Computed values

non-crystalline In-Ga oxide of metal composition In:Ga = 2:1, In atom (bonded to 6 O at 2.11 to 2.22 Å), defect-free, quenched sample 3 | r²SCAN (remark: such values missed their lab check, which had only other elements; a learned potential made the glass) | indium-115 quadrupolar coupling C_Q 121 MHz | EFG asymmetry parameter η 0.61
non-crystalline In-Zn oxide of metal composition In:Zn = 5:1, In atom (bonded to 5 O at 2.03 to 2.26 Å), defect-free, quenched sample 6 | r²SCAN (remark: such values missed their lab check, which had only other elements; a learned potential made the glass) | indium-115 quadrupolar coupling C_Q 150 MHz | EFG asymmetry parameter η 0.44
non-crystalline In-Zn oxide of metal composition In:Zn = 2:1, In atom (bonded to 5 O; 2.48 Å from the defect) at an O vacancy (charge +2; the missing O was bonded to 4 In; nearest metals In at 2.4 Å, In at 2.5 Å, In at 2.5 Å, In at 2.7 Å and Zn at 3.5 Å) | LAK on r2SCAN geometries (remark: such values missed their lab check, which had only other elements; a learned potential made the glass; the sign means little, as η is near 1) | indium-115 quadrupolar coupling C_Q -233 MHz